Calculated properties

We ran r²SCAN+rVV10 on trigonal Bi$_2$Se in P$\bar{3}$m1, no. 164 and found that its E$_f$ is -0.23 eV/atom.

We ran r²SCAN+rVV10 on trigonal Hf$_4$In$_2$C$_3$Bi$_2$ in P$\bar{3}$m1, no. 164 and found that its E$_f$ is -0.69 eV/atom.